Simulation summary

Formula	Symmetry	Case	Functional	Ionization potential [eV]
orthorhombic ordered Rb₀.₅K₀.₅C(010) slab	Pnma	11.4 Å slab	DFT (r2SCAN)	3.65